1. pristine RuAl(110), surface Ru atom (bonded to 6 Al and 4 Ru, and to 2 C of the adsorbate; 0.2 Å above the adsorbate-free surface's top heavy atom; one of 2 alike) beside reacted Mo(CO)6 (split into C5MoO5 (on Al and Ru) and CO (on Al and Ru)), coverage 1.00 per nm²: r²SCAN+rVV10 (remark: other products may be lower) minimum Ru–Al bond length 2.58 Å, Ru-Al bond length (max) 2.75 Å, length of the shortest ruthenium–ruthenium bond 2.93 Å, d_max(Ru–Ru) 3.13 Å, distance from Ru to the nearest C atom of the adsorbate 2.15 Å, max. Ru-C bond length (substrate-adsorbate) 2.28 Å